Computed values

According to RPBE//r2SCAN+rVV10, the reaction Si-H* + MoO2Cl2 → Si-MoO2Cl* + HCl (ligand exchange on a hydrogen-ended surface) on Si(100)-2×1 with both atoms of every dimer capped by a single H (periodic surface cell, 1.18 nm²) (remark: not checked against measurements) has a transition-state energy relative to the adsorbed state of 1.46 eV, a transition state energy with respect to the isolated reactants of 1.88 eV, an Ea,rev (from adsorbed products) of 0.58 eV and an overall barrier height, largest energy difference between any state and a later, higher one, counting desorption of 1.88 eV.